Computed values

With r2SCAN, we obtain for the point defect Cu_i⁰ in MoNiF6 (R-3) (calculated in a cell of 32 atoms) a largest host-atom relaxation distance of 0.138 Å.